Computed values

RPBE gives AlMo6Ti (Pm-3) (-3% uniaxial deformation along [111]) a volume of 15.8 Å³/atom.
DFT (LDA) gives AgC6 (P6/mmm) (remark: doubtful: it relaxed to a cell whose proportions differ from the given one's by over 8%) a volume of 12.0 Å³/atom.